{"formula": "slab of Si(110) whose top-layer atoms are each capped with one H", "case": "etch step (*Si)(*SiH)2SiF + HF(g) + H2O(g) → (*Si)(*SiH)SiF2 + *SiH2 + H2O(g) (HF breaking the Si-Si chain bond, with H2O as the proton's relay), 1.25 nm² cell", "xc": "r2SCAN+rVV10", "zero-point correction to the activation barrier (from the adsorbed state) [eV]": -0.10, "zero-point correction to the transition-state energy (relative to the separated reactants) [eV]": 0.06, "zero-point correction to the co-adsorption energy of both molecules before reaction [eV]": 0.16, "zero-point correction to the reaction energy (from the separated reactants to the separated products) [eV]": 0.04}